{"compound": "Nd2O2Te", "space_group": "I4/mmm, no. 139", "method": "DFT (PBEsol)", "theoretical band-gap energy [eV]": 0.00}
{"compound": "HfSiO4", "space_group": "C2, no. 5", "method": "PBE0", "theoretical band-gap energy [eV]": 6.96, "lab value": "HfSiO4 (amorphous): band gap 6.0 eV"}
{"compound": "PtO", "space_group": "P42/mmc", "system": "(101) surface, 10.7 Å film", "method": "DFT (r2SCAN)", "theoretical band-gap energy [eV]": 0.00, "lab value": "PtO (phase not stated): band gap 1.3 eV (anodic passive film on the metal)"}
{"compound": "Mg5S3Se2(010) surface", "space_group": "Cm, no. 8", "system": "t_film = 8.2 Å", "method": "hybrid DFT (HSE06)", "theoretical band-gap energy [eV]": 4.01}
{"compound": "layered α-LiAlO2(11-20) surface", "system": "t_film = 5.6 Å", "method": "HSE06@PBE", "theoretical band-gap energy [eV]": 5.14}
{"compound": "zinc-blende SiGe", "method": "DFT (PBEsol)", "theoretical band-gap energy [eV]": 0.51, "lab value": "Si0.5Ge0.5 (alloy, amorphous): optical gap 1.43 eV (film, hydrogenated a-Si,Ge:H, about 50 at.% Ge, magnetron sputtered, Tauc plot)"}
{"compound": "Hg2As3I", "space_group": "C2/c", "method": "hybrid DFT (HSE06)", "theoretical band-gap energy [eV]": 1.26}
{"compound": "Ga", "space_group": "R-3m", "system": "(0001) surface, 12.3 Å film", "method": "rev-vdW-DF2", "theoretical band-gap energy [eV]": 0.00, "lab value": "bulk Ga (Cmce): band gap 0 eV (a metal, no gap)"}
{"compound": "La2PI2", "space_group": "P-3m1, no. 164", "method": "optB88-vdW", "theoretical band-gap energy [eV]": 0.00}
{"compound": "Cs2Ni3Se4", "space_group": "Fmmm", "method": "HSEsol", "theoretical band-gap energy [eV]": 1.95}
{"compound": "Si5GeN8", "space_group": "R-3m", "method": "HSE06@PBE", "theoretical band-gap energy [eV]": 3.63}
{"compound": "MnGaGe", "space_group": "P4/nmm", "system": "(100) surface, 3.9 Å film", "method": "DFT (r2SCAN)", "theoretical band-gap energy [eV]": 0.00}